La2Ru2In (No. 127), spin polarisation off | r²SCAN | cell volume per atom 23.5 Å³/atom
LaCrO4F (No. 62), start: HSE06 | G0W0@HSE06 | minimum direct G0W0 band gap (HSE06 starting point) 5.36 eV | smallest vertical gap relative to the band gap E_g, both from HSE06-based G₀W₀ 0.03 eV